Calculated properties

## YScGaN₃ (P3m1)
PET-OMat-S (machine-learned potential) results
remark: without LO-TO splitting
highest zone-center phonon frequency: 599 cm⁻¹

## In₂AlGa₃N₆ (P1)
r2SCAN+D3(BJ) results
hole mass (harmonic mean over directions): 0.405 m_e